Computed values

Compound, Theory, Remark, "Relative energy of substitutional Mo, referenced to the most stable Mo state there [eV]", "Relative energy of the substitutional Mo–vacancy pair on Ir sites, referenced to the most stable Mo state there [eV]", Energy of the Mo interstitial/interstitialcy relative to the lowest-energy Mo configuration there [eV]
Mo diffusion along the Σ5 (210)[001] symmetric tilt grain boundary in fcc Ir, DFT (PBEsol), the same calculation in r2SCAN missed its lab check, 0.00, 1.36, 1.91